PW91 run on Ag2TaNbO6 [R3] finished: effective mass of electrons = 0.68 m_0